Computed values

| Compound | System | Functional | Remark | Result |
|---|---|---|---|---|
| an As vacancy near the interface of HfO2 on Ga-terminated GaAs(001) | 1.8 Å into the GaAs from interface 1, the upper cation-terminated (001) face of GaAs against HfO2, at a site bonded to 4 Ga | HSE06 | one site in one model; a metastable level; this method missed its lab check | thermodynamic charge-state transition energy (+3/+2) from the valence band top of GaAs 0.36 eV; energy from the +3/+2 defect transition level up to the GaAs CBM 0.89 eV; E_t − E_v (+3/+2), a-HfO2 2.53 eV; depth of the (+3/+2) defect level below the conduction band edge of amorphous HfO2 3.02 eV |
| interstitial hydrogen near the interface of an Al2O3 layer on As-terminated GaAs(001) | 7.3 Å into the GaAs from interface 2, the lower As-terminated (001) face of GaAs against Al2O3, bonded to 1 As + 1 Ga at charge +1, bonded to 1 Ga at charge -1 | HSE06 | one site in one model; its depth differs with its charge; this method missed its lab check | thermodynamic charge-state transition energy (+1/-1) from the valence band top of GaAs 0.84 eV; energy from the +1/-1 defect transition level up to the GaAs CBM 0.41 eV; E_t − E_v (+1/-1), a-Al2O3 4.53 eV; depth of the (+1/-1) defect level below the conduction band edge of amorphous Al2O3 0.91 eV |
| V_As near the Al0.25Ga0.75As/GaAs(001) interface, with the Al0.25Ga0.75As pseudomorphic | depth in Al0.25Ga0.75As = 2.1 Å relative to interface 1, first-shell neighbours 1×Al, 3×Ga | TASK | one site in one model; not converged with the cell's size; the same calculation in HSE06 missed its lab check | thermodynamic charge-state transition energy (+1/-1) from the valence band top of GaAs 0.58 eV; thermodynamic charge-state transition energy (-1/-3) from the valence band top of GaAs 1.07 eV |